Q: What does r2SCAN+rVV10 give for the cubic NbC (100)/δ-NbN (100) interface?
A: The interfacial work of separation is 3.22 J m⁻², the minimum interfacial distance is 2.24 Å and the contact potential is 0.430 eV.

Task: estimate the r2SCAN+rVV10 result for Fm-3m BaF2(111) on P-3m1 BaMg2As2(0001), fit 2.
Answer: interfacial work of separation 0.684 J m⁻², minimum interfacial distance 1.88 Å and interfacial dipole -1.11 eV

Q: What does r2SCAN+rVV10 give for the rock-salt LiI (110)/cubic Li₂Se (110) interface, coincidence cell 2?
A: The interfacial work of separation is 0.690 J m⁻², the minimum interfacial distance is 2.52 Å and the interfacial dipole is 0.162 eV.

Q: What does r2SCAN+rVV10 give for the trigonal MgO₂H₂ (0001)/rhombohedral NaScO₂ (0001) interface?
A: The interfacial work of separation is 1.12 J m⁻², the minimum interfacial distance is 1.93 Å and the interfacial dipole is 0.358 eV.

Task: estimate the r2SCAN+rVV10 result for Fm-3m NaBr(100) on Cmcm SnSe(010).
Answer: interfacial work of separation 0.281 J m⁻², minimum interfacial distance 3.37 Å and interfacial dipole -0.291 eV

Q: What does r2SCAN+rVV10 give for the tetragonal AlInP₂ (100) [zincblende (110)]/tetragonal Ba₂CaWO₆ (001) interface?
A: The interfacial work of separation is 1.31 J m⁻², the minimum interfacial distance is 1.78 Å and the interfacial dipole is 3.06 eV.

Q: What does r2SCAN+rVV10 give for P-3m1 MgAl2C2(10-11) on F-43m AlP(110)?
A: The interfacial work of separation is 0.872 J m⁻², the minimum interfacial distance is 2.07 Å and the interfacial dipole is -1.48 eV.

Q: What does r2SCAN+rVV10 give for Fm-3m Cu(111) on Fd-3m Pd13Te3(111)?
A: The interfacial work of separation is 2.89 J m⁻², the minimum interfacial distance is 2.42 Å and the contact potential is 0.303 eV.

Task: estimate the r2SCAN+rVV10 result for the orthorhombic perovskite NaMgF₃ (101)/cubic SrN₂O₆ (100) interface.
Answer: interfacial work of separation 0.636 J m⁻², minimum interfacial distance 2.12 Å and interfacial dipole -0.794 eV

Task: estimate the r2SCAN+rVV10 result for the hexagonal CaAgP (101̄0)/cubic CdS (111)A interface.
Answer: interfacial work of separation 1.31 J m⁻², minimum interfacial distance 2.68 Å and interfacial dipole -1.36 eV

Task: estimate the r2SCAN+rVV10 result for the orthorhombic BaPd (010)/hexagonal NiSb (101̄0) interface.
Answer: interfacial work of separation 1.60 J m⁻², minimum interfacial distance 2.62 Å and contact potential -2.66 eV

Task: estimate the r2SCAN+rVV10 result for Fm-3m SrS(100) on F-43m AlSb(110).
Answer: interfacial work of separation 0.526 J m⁻², minimum interfacial distance 2.37 Å and interfacial dipole -1.78 eV

Task: estimate the r2SCAN+rVV10 result for the cubic SrO (100)/orthorhombic InPO₄ (011) interface.
Answer: interfacial work of separation 0.902 J m⁻², minimum interfacial distance 2.14 Å and interfacial dipole -2.77 eV

Q: What does r2SCAN+rVV10 give for the wurtz-stannite AgCd₂GaS₄ (010)/hexagonal CdS (101̄0) interface?
A: The interfacial work of separation is 1.03 J m⁻², the minimum interfacial distance is 2.53 Å and the interfacial dipole is 0.120 eV.

Task: estimate the r2SCAN+rVV10 result for the hexagonal Re (0001)/orthorhombic Co₂Si (001) interface.
Answer: interfacial work of separation 4.98 J m⁻², minimum interfacial distance 2.41 Å and contact potential 0.311 eV

Q: What does r2SCAN+rVV10 give for the CsCl-type SmRh (100)/cubic Li₃Sb (100) interface (remark: this method failed a lab check: work of separation)?
A: The interfacial work of separation is 2.14 J m⁻².

Q: What does r2SCAN+rVV10 give for the cubic NbRuSb (110)/half-Heusler TaRuSb (110) interface?
A: The interfacial work of separation is 4.55 J m⁻², the minimum interfacial distance is 2.65 Å and the interfacial dipole is -0.109 eV.

Q: What does r2SCAN+rVV10 give for Fm-3m MgS(100) on 4H SiC(11-20)?
A: The interfacial work of separation is 2.06 J m⁻², the minimum interfacial distance is 2.15 Å and the interfacial dipole is -2.07 eV.

Q: What does r2SCAN+rVV10 give for the hexagonal Sr (101̄0)/cubic SrF₂ (111) interface (remark: this method failed a lab check: work of separation)?
A: The interfacial work of separation is 0.505 J m⁻².

Q: What does r2SCAN+rVV10 give for the cubic Ar (110)/monoclinic Al₂Ge₂O₇ (111̄) interface?
A: The interfacial work of separation is 0.102 J m⁻², the minimum interfacial distance is 3.25 Å and the interfacial dipole is -0.149 eV.

Q: What does r2SCAN+rVV10 give for the cubic KCl (100)/rhombohedral CuRhO₂ (011̄2) interface?
A: The interfacial work of separation is 0.680 J m⁻², the minimum interfacial distance is 2.53 Å and the interfacial dipole is -1.77 eV.

Q: What does r2SCAN+rVV10 give for P63/mmc BN(0001) on Fm-3m Mg2Si(111)?
A: The interfacial work of separation is 0.303 J m⁻², the minimum interfacial distance is 3.13 Å and the interfacial dipole is -0.668 eV.

Task: estimate the r2SCAN+rVV10 result for Ia-3 Gd2O3(110) on F-43m AlP(110).
Answer: interfacial work of separation 2.13 J m⁻², minimum interfacial distance 1.77 Å and interfacial dipole -3.14 eV

Task: estimate the r2SCAN+rVV10 result for the hexagonal Mg (0001)/cubic SiGe (110) interface (remark: this method failed a lab check: work of separation).
Answer: interfacial work of separation 1.75 J m⁻²

Task: estimate the r2SCAN+rVV10 result for the rhombohedral Zr₃O (0001)/rock-salt MgO (100) interface (remark: this method failed a lab check: work of separation).
Answer: interfacial work of separation 1.33 J m⁻²

Task: estimate the r2SCAN+rVV10 result for Fm-3m Co(100) on Fm-3m HfN(100).
Answer: interfacial work of separation 3.01 J m⁻², minimum interfacial distance 2.13 Å and contact potential 2.18 eV

Task: estimate the r2SCAN+rVV10 result for the fcc Pd (111)/hexagonal Pt₂B (0001) interface.
Answer: interfacial work of separation 3.83 J m⁻², minimum interfacial distance 2.56 Å and contact potential -0.154 eV

Task: estimate the r2SCAN+rVV10 result for the hexagonal AuSn (101̄1)/chalcopyrite CuInTe₂ (001) interface (remark: this method failed a lab check: work of separation).
Answer: interfacial work of separation 1.01 J m⁻²

Task: estimate the r2SCAN+rVV10 result for the cubic TlBr (110)/cubic RbI (100) interface.
Answer: interfacial work of separation 0.268 J m⁻², minimum interfacial distance 3.41 Å and interfacial dipole 0.302 eV

Q: What does r2SCAN+rVV10 give for the cubic PbTe (110)/cubic BeSe (110) interface, coincidence cell 2?
A: The interfacial work of separation is 0.300 J m⁻², the minimum interfacial distance is 2.62 Å and the interfacial dipole is -0.489 eV.

Q: What does r2SCAN+rVV10 give for P-3m1 TiTe2(0001) on R-3m YOF(0001) (remark: this method failed a lab check: work of separation)?
A: The interfacial work of separation is 0.358 J m⁻².

Task: estimate the r2SCAN+rVV10 result for the cubic Li₂S (111)/orthorhombic Ag₂BaSnS₄ (010) interface.
Answer: interfacial work of separation 0.289 J m⁻², minimum interfacial distance 2.41 Å and interfacial dipole -0.399 eV